When a Zn atom (bonded to 4 O at 1.93 to 2.01 Å) in amorphous InGaZnO4 of low density (5.53 g/cm³) (defect-free, quenched sample 4) is calculated with LAK on r2SCAN geometries (remark: such values missed their lab check; a learned potential made the glass), the ⁶⁷Zn quadrupolar coupling constant C_Q is -17.5 MHz.